Simulation summary

monoclinic FrLi2AgS2 (C2/m, monoclinic); r2SCAN (remark: doubtful: the cell and its end members may not have kept one structure); FrLi3S2–FrAg3S2 mixing energy (P-3m1 endmembers as reference) -14.45 meV atom⁻¹